compound	system	theory	remark	result
Pt in place of one Si atom 4.4 Å below the Co/Si-terminated CoSi(100) surface	-	rev-vdW-DF2	this method missed its lab check on pure metals; the clean slab may be magnetic	Pt_Si defect formation energy with chemical potentials from solid Pt and solid Si 2.12 eV
single O-for-Si substitution 1.9 Å under the mixed Co–Si termination of CoSi2(110)	O relaxes off the site	r2SCAN+rVV10 on rescaled rev-vdW-DF2 geometries	the same calculation in rev-vdW-DF2 missed its lab check on pure metals; metastable, as the impurity lies lower away from the site	substitutional formation energy E_f (μ_O from gaseous H2O minus H2, μ_Si from bulk solid Si) 2.50 eV; energy of segregation from the corresponding site 3.8 Å deep to this site (negative if favorable) -0.63 eV
Sb in place of one Si atom 4.2 Å below the Si-terminated MnP-type RhSi(011) surface	axes b < a < c	rev-vdW-DF2	this method missed its lab check on pure metals	Sb-on-Si defect formation energy E_f (chemical potentials: gas-phase SbH3 − 3/2 H2 for Sb, elemental solid for Si) -0.11 eV
O_Si in Ti5Si3(0001) (Si/Ti-terminated, site depth 5.1 Å)	O relaxes off the site	r2SCAN+rVV10 on rescaled rev-vdW-DF2 geometries	the same calculation in rev-vdW-DF2 missed its lab check on pure metals; the slab may have a lower magnetic state	substitutional formation energy E_f (μ_O from gaseous H2O minus H2, μ_Si from bulk solid Si) 1.41 eV
Ta substituting for one Rh atom in the first layer of the Rh(110) surface	-	BEEF-vdW on rescaled rev-vdW-DF2 geometries	the same calculation in rev-vdW-DF2 missed its lab check on pure metals	Ta_Rh defect formation energy with chemical potentials from solid Ta and solid Rh -1.50 eV; energy of segregation from the corresponding site 5.2 Å deep to this site (negative if favorable) 0.63 eV
substitutional Cl on one Al site 5.8 Å below the Al-terminated RuAl(100) surface	-	rev-vdW-DF2	this method missed its lab check on pure metals	E_sub (Cl from HCl(g) − ½H2(g), Al to Al(s)) 4.74 eV
Zr_Ni in NiSi(111) (Ni/Si-terminated, site depth 1.7 Å)	axes b < a < c, Zr relaxes off the site	RPBE on rescaled rev-vdW-DF2 geometries	the same calculation in rev-vdW-DF2 missed its lab check on pure metals; a whole plane shifted sideways, so it may depend on the slab's size; metastable, as a structure with a displaced host atom lies lower	substitution energy of Zr for Ni relative to solid Zr and ferromagnetic bulk Ni 0.57 eV
single tantalum atom substituted into the copper lattice 3.7 Å beneath the (110) face	-	rev-vdW-DF2	this method missed its lab check on pure metals	Ta_Cu defect formation energy with chemical potentials from solid Ta and solid Cu 1.19 eV
single carbon atom substituted into the palladium lattice 2.3 Å beneath the (111) face	C relaxes off the site	BEEF-vdW on rescaled rev-vdW-DF2 geometries	the same calculation in rev-vdW-DF2 missed its lab check on pure metals	substitutional incorporation energy (C supplied by gaseous CH4 minus 2 H2, displaced Pd going to crystalline Pd) 2.38 eV; energy of segregation from the corresponding site 4.5 Å deep to this site (negative if favorable) -0.29 eV
Ta_Al in RhAl(110) (Al/Rh-terminated, site depth 4.3 Å)	-	BEEF-vdW on rescaled rev-vdW-DF2 geometries	the same calculation in rev-vdW-DF2 missed its lab check on pure metals	Ta_Al defect formation energy with chemical potentials from solid Ta and solid Al 1.57 eV
O in place of one Si atom in the top plane of the Ru/Si-terminated CsCl-type RuSi(110) surface	O relaxes off the site	r2SCAN+rVV10 on rescaled rev-vdW-DF2 geometries	the same calculation in rev-vdW-DF2 missed its lab check on pure metals; metastable, as the impurity lies lower away from the site	substitutional formation energy E_f (μ_O from gaseous H2O minus H2, μ_Si from bulk solid Si) 2.12 eV; energy of segregation from the corresponding site 4.2 Å deep to this site (negative if favorable) -1.43 eV
Ge in place of one N atom in the top plane of the N-terminated ε-TaN(10-11) surface	Ge relaxes off the site	rev-vdW-DF2	this method missed its lab check on pure metals; metastable, as the impurity lies lower away from the site	substitution energy (Ge taken from solid Ge, N returned to gaseous NH3 minus 3/2 H2) 1.46 eV; energy of segregation from the corresponding site 4.8 Å deep to this site (negative if favorable) -4.96 eV
Mg on Ta's site in amorphous Ru50Ta50	mean over sites	PBEsol on r2SCAN geometries	not checked against measurements; a learned potential made the glass; only 2 sites gave a value	E_sub (vs. bulk Mg and bulk Ta) 0.82 eV
Ta-site Sn in amorphous Ta50N32O18	mean over sites	PBEsol on r2SCAN geometries	not checked against measurements; a learned potential made the glass	E_sub (vs. bulk Sn and bulk Ta) 2.63 eV
single aluminum atom substituted into the ruthenium lattice 0.7 Å beneath the (10-10) face	-	RPBE on rescaled rev-vdW-DF2 geometries	the same calculation in rev-vdW-DF2 missed its lab check on pure metals	Al_Ru defect formation energy with chemical potentials from solid Al and solid Ru -1.53 eV; energy of segregation from the corresponding site 4.6 Å deep to this site (negative if favorable) -0.87 eV
substitutional Ga at a top-layer Si site of the Si-terminated tetragonal WSi2(112) surface	-	r2SCAN+rVV10 on rescaled rev-vdW-DF2 geometries	the same calculation in rev-vdW-DF2 missed its lab check on pure metals	Ga-on-Si defect formation energy E_f (chemical potentials: gas-phase GaH3 − 3/2 H2 for Ga, elemental solid for Si) -1.87 eV; energy of segregation from the corresponding site 4.4 Å deep to this site (negative if favorable) -0.91 eV